Calculations on Cs2ThCl4F2 (C2/m, monoclinic) with r2SCAN+rVV10 yield a volume of 29.7 Å³ per atom.
Calculations on YSiF7 (P21, monoclinic) with DFT-r2SCAN yield a volume of 12.3 Å³ per atom.
With DFT-r2SCAN, we obtain for ZrPtGa (P-62c) a volume of 17.6 Å³ per atom.
Calculations on TlInGe2Cl8 (P-1, triclinic) with r2SCAN+rVV10 yield a volume of 27.2 Å³ per atom.
With DFT-r2SCAN, we obtain for Ta4C2SbAs (P-6m2, hexagonal) a volume of 15.0 Å³ per atom.
Calculations on MnPaP2N6 (C2/c, monoclinic) with DFT-r2SCAN yield a volume of 10.9 Å³ per atom.
With DFT-r2SCAN, we obtain for NaZn13-type LaCu13 a volume of 13.5 Å³ per atom.
With DFT-r2SCAN, we obtain for Sr4Ag3Ge (Pmm2, orthorhombic) a volume of 31.2 Å³ per atom.